When the reaction Zr(N(CH3)2)* → Zr* + N(CH3)2* on Al-terminated D023-ZrAl3(110) is calculated with rev-vdW-DF2 (remark: the barrier may be too low, as DFT didn't follow the whole path; an earlier saddle may be higher), the Zr-C distance in the transition state (breaking bond) is 3.46 Å, the magnitude of the transition state's imaginary frequency (rigid slab) is 94 cm-1, the net Bader charge on the adsorbate in the transition state is -0.21 e and the zero-point correction to the forward barrier is -0.03 eV.